Simulation summary

Within GGA-PBEsol, the band of the bend of OH bonded to Si (mixed with the torsion of OH bonded to Si; the lower in wavenumber of 2 such; one mode per cell) at the reacting site after the step O-HfI3* + NH3 → O-HfI2(NH2)* + HI (earlier: HfI4 binds at O-H and loses I as HI) on OH-terminated α-cristobalite SiO₂(101) with 4.9 single Si-OH groups per nm² (1.6 nm² cell) (remark: not checked against measurements; another conformer than in r2SCAN+rVV10; the product may have lower forms; rough, from few k-points) is found to have a sum of the two in-plane components of the infrared intensity per cell of 8.6 km/mol.